DFT results

LaHfTaO$_{6}$ (space group P312)
functional: r2SCAN
remark: without LO-TO splitting
highest-frequency Γ mode without LO–TO splitting: 740 cm^-1

ilmenite NaNbO$_{3}$
functional: r2SCAN
remark: without LO-TO splitting
highest-frequency Γ mode without LO–TO splitting: 795 cm^-1

Ho$_{2}$MgGeO$_{6}$ (space group P2$_{1}$/c)
functional: HSE06
remark: without LO-TO splitting
highest-frequency Γ mode without LO–TO splitting: 703 cm^-1

GaAl$_{3}$O$_{6}$ (space group Pc)
functional: r2SCAN
remark: without LO-TO splitting
highest-frequency Γ mode without LO–TO splitting: 794 cm^-1

CaAg$_{3}$F$_{6}$ (space group Cmmm)
functional: r2SCAN
remark: without LO-TO splitting
highest-frequency Γ mode without LO–TO splitting: 428 cm^-1

pyrochlore Ca$_{2}$Sb$_{2}$O$_{7}$
functional: HSE06
remark: without LO-TO splitting
highest-frequency Γ mode without LO–TO splitting: 827 cm^-1

YBiO$_{3}$ (space group R$\bar{3}$)
functional: r2SCAN
remark: without LO-TO splitting
highest-frequency Γ mode without LO–TO splitting: 647 cm^-1

Hf$_{3}$SnO$_{8}$ (space group P2/c)
functional: r2SCAN
remark: without LO-TO splitting
highest-frequency Γ mode without LO–TO splitting: 780 cm^-1

Ca$_{2}$ErTaO$_{6}$ (space group R3)
functional: r2SCAN
remark: without LO-TO splitting
highest-frequency Γ mode without LO–TO splitting: 794 cm^-1

SrHfSiO$_{5}$ (space group C2/c)
functional: HSE06
remark: without LO-TO splitting
highest-frequency Γ mode without LO–TO splitting: 971 cm^-1

ThHf$_{2}$O$_{6}$ (space group Pbcn)
functional: HSE06
remark: without LO-TO splitting
highest-frequency Γ mode without LO–TO splitting: 772 cm^-1

Mg$_{12}$Zn$_{3}$TcTe$_{16}$ (space group I$\bar{4}$3m)
functional: r2SCAN+rVV10
remark: without LO-TO splitting
highest-frequency Γ mode without LO–TO splitting: 275 cm^-1